Task: estimate the optB86b-vdW result for 2H-NbS2.
Answer: calculated density 4.45 g/cc, ΔE vs. competing phases 9 meV per atom and electronic DOS g(E_F) 0.96 per eV per atom
Experimentally, it has a density of 4.41 g/cm³ (hexagonal).

Q: What does r2SCAN+rVV10 give for Na2TiV2O8 (C2/m)?
A: The calculated density is 3.55 g/cc, the ΔE vs. competing phases is 124 meV per atom and the cohesive energy (E_coh) is 5.66 eV/atom.

Task: estimate the r2SCAN+rVV10 result for spinel CdCr2Se4.
Answer: calculated density 5.68 g/cc, ΔE vs. competing phases -26 meV per atom and cohesive energy (E_coh) 3.63 eV/atom
Experimentally, CdCr2Se4 (Fd-3m) has a density of 5.68 g/cm³ (spinel).

Q: What does DFT (r2SCAN) give for actinium osmium oxide (AcOsO4) (Cmc21)?
A: The calculated density is 9.73 g/cc and the cohesive energy (E_coh) is 6.14 eV/atom.

Task: estimate the DFT (PBE) result for beryllium chromium oxide (BeCrO4) (I-4) (spin polarization neglected).
Answer: calculated density 2.05 g/cc and cohesive energy (E_coh) 5.45 eV/atom

Task: estimate the r2SCAN+U result for lithium nickel iron oxide (LiNi2FeO4) (P4/mmm).
Answer: calculated density 5.73 g/cc and ΔE vs. competing phases 60 meV per atom

Task: estimate the rev-vdW-DF2 result for SbSeI (R-3m).
Answer: calculated density 5.45 g/cc and ΔE vs. competing phases 31 meV per atom
In the lab, SbSeI (Pnma) shows a density of 5.88 g/cm³ (298 K, X-ray).

Q: What does DFT (r2SCAN) give for sodium aluminum selenide (NaAlSe2) (I4/mcm)?
A: The calculated density is 3.73 g/cc, the ΔE vs. competing phases is 24 meV per atom and the cohesive energy (E_coh) is 3.64 eV/atom.

Q: What does DFT (r2SCAN) give for BaHgPb intermetallic (P-6m2)?
A: The calculated density is 8.93 g/cc, the ΔE vs. competing phases is 31 meV per atom, the cohesive energy (E_coh) is 2.39 eV/atom and the electronic DOS g(E_F) is 0.07 per eV per atom.

Task: estimate the rev-vdW-DF2 result for zirconium chloride (ZrCl) (R-3m).
Answer: calculated density 4.79 g/cc and electronic DOS g(E_F) 0.709 per eV per atom

Task: estimate the r2SCAN+rVV10 result for CsNa2Bi intermetallic (Fm-3m).
Answer: calculated density 4.81 g/cc, ΔE vs. competing phases 30 meV per atom and cohesive energy (E_coh) 1.88 eV/atom

Q: What does DFT (r2SCAN) give for RbClF4 (I4/mcm)?
A: The calculated density is 2.91 g/cc, the ΔE vs. competing phases is 7 meV per atom and the cohesive energy (E_coh) is 2.47 eV/atom.

Task: estimate the r2SCAN+rVV10 result for Fe2BrF5 (Imm2).
Answer: calculated density 4.09 g/cc, ΔE vs. competing phases 81 meV per atom and cohesive energy (E_coh) 4.20 eV/atom

Q: What does DFT (r2SCAN) give for manganese osmium nitride (Mn3OsN) (Pm-3m)?
A: The calculated density is 10.27 g/cc, the cohesive energy (E_coh) is 4.75 eV/atom and the electronic DOS g(E_F) is 0.66 per eV per atom.

Q: What does r2SCAN+U give for manganese chromium oxide (MnCr2O6) (P21/c)?
A: The calculated density is 5.00 g/cc, the ΔE vs. competing phases is 9 meV per atom and the electronic DOS g(E_F) is 0.14 per eV per atom.

Q: What does DFT (r2SCAN) give for LaGa2Al2 intermetallic (I4/mmm)?
A: The calculated density is 5.44 g/cc, the ΔE vs. competing phases is -17 meV per atom, the cohesive energy (E_coh) is 3.91 eV/atom and the electronic DOS g(E_F) is 0.45 per eV per atom.

Q: What does DFT (PBE) give for NaGd2F7 (C2/m)?
A: The calculated density is 5.78 g/cc, the ΔE vs. competing phases is 62 meV per atom and the cohesive energy (E_coh) is 5.39 eV/atom.

Task: estimate the r2SCAN+U result for Na2NiFe2O5 (P21/m).
Answer: calculated density 4.76 g/cc and ΔE vs. competing phases 9 meV per atom

Task: estimate the DFT (PBE) result for silver manganese fluoride (AgMnF4) (R-3).
Answer: calculated density 4.28 g/cc, ΔE vs. competing phases 37 meV per atom and cohesive energy (E_coh) 3.78 eV/atom

Q: What does DFT (r2SCAN) give for Rb4Au7Sn2 intermetallic (R-3m)?
A: The calculated density is 8.22 g/cc, the ΔE vs. competing phases is -24 meV per atom, the cohesive energy (E_coh) is 2.96 eV/atom and the electronic DOS g(E_F) is 0.25 per eV per atom.

Task: estimate the DFT (r2SCAN) result for sodium nickel hydride (NaNiH3) (Pm-3m).
Answer: calculated density 3.60 g/cc, ΔE vs. competing phases -6 meV per atom and cohesive energy (E_coh) 2.78 eV/atom

Task: estimate the DFT (r2SCAN) result for half-Heusler YPtSb.
Answer: calculated density 9.44 g/cc, ΔE vs. competing phases -182 meV per atom and cohesive energy (E_coh) 5.47 eV/atom

Task: estimate the r2SCAN+rVV10 result for potassium beryllium phosphide (K4BeP2) (I4/mmm).
Answer: calculated density 1.49 g/cc and cohesive energy (E_coh) 2.51 eV/atom

Q: What does DFT (r2SCAN) give for calcium lanthanum tantalum nitride (Ca3La2Ta2N6) (I4/mmm)?
A: The calculated density is 5.63 g/cc, the ΔE vs. competing phases is 112 meV per atom, the cohesive energy (E_coh) is 5.80 eV/atom and the electronic DOS g(E_F) is 0.28 per eV per atom.

Task: estimate the DFT (PBE) result for wurtzite AlN (P63mc).
Answer: calculated density 3.20 g/cc, ΔE vs. competing phases -1369 meV per atom and cohesive energy (E_coh) 5.73 eV/atom
Experimentally, AlN (P63mc) has a density of 3.25 g/cm³ (ceramic) and a cohesive energy of 1113 kJ/mol (heats of formation).

Task: estimate the DFT (PBE) result for lithium chloride (LiCl) (P63/mmc).
Answer: calculated density 1.75 g/cc and cohesive energy (E_coh) 3.37 eV/atom
In the lab, LiCl (Fm-3m) shows a density of 2.068 g/cm³ (single crystal, 295 K) and a cohesive energy of 689.66 kJ/mol (standard enthalpy of atomisation at 298 K).

Task: estimate the DFT (PBE) result for lithium lanthanum gold oxide (LiLa4AuO8) (Cmmm).
Answer: calculated density 7.02 g/cc, ΔE vs. competing phases -9 meV per atom and cohesive energy (E_coh) 6.06 eV/atom

Q: What does DFT (r2SCAN) give for EuPtTlSn (Cmc21)?
A: The calculated density is 11.44 g/cc, the ΔE vs. competing phases is 72 meV per atom, the cohesive energy (E_coh) is 3.99 eV/atom and the electronic DOS g(E_F) is 0.53 per eV per atom.

Task: estimate the DFT (r2SCAN) result for Gd2ThO2S3 (I4mm).
Answer: calculated density 6.95 g/cc, ΔE vs. competing phases 13 meV per atom and cohesive energy (E_coh) 6.62 eV/atom

Q: What does DFT (r2SCAN) give for barium iron titanium oxide (Ba3Fe2TiO9) (P63mc)?
A: The calculated density is 6.12 g/cc, the ΔE vs. competing phases is 15 meV per atom and the cohesive energy (E_coh) is 5.68 eV/atom.

Q: What does DFT (r2SCAN) give for calcium beryllium silicide (Ca3Be23Si4) (P321)?
A: The calculated density is 2.04 g/cc, the cohesive energy (E_coh) is 3.74 eV/atom and the electronic DOS g(E_F) is 0.23 per eV per atom.

Q: What does r2SCAN+rVV10 give for Ac3O3I2Cl (P21/m) (spin polarization neglected)?
A: The calculated density is 7.28 g/cc and the cohesive energy (E_coh) is 5.94 eV/atom.